First-principles data

crystal	system	method	remark	Ga 1s binding energy shift in the initial-state approximation, relative to the Ga mean in the pristine film [eV]	initial-state Ga 1s core-level shift (CLS) from the same atom's binding energy in the pristine structure [eV]
InGaZnO4 in a low-density amorphous state at 4.75 g/cm³	Ga atom (with a share of the trapped electrons; neighbours O at 1.80 and 1.93 Å; nearest metal In at 2.66 Å; 1.65 Å from the defect) at an O vacancy holding one H (charge -1; as H on metal; the missing O was bonded to 1 In and 2 Ga; nearest metals Ga at 1.6 Å, Ga at 1.8 Å, In at 2.3 Å, Zn at 3.2 Å and Zn at 3.2 Å)	r2SCAN meta-GGA	not checked against measurements; a learned potential made the glass; metals trap two of the electrons, and in HSE06 such forms are almost never as stable as charge +1; without the cell's charged background, about 0.2 eV higher per unit of positive charge; with the core hole its sign may differ	0.49	0.37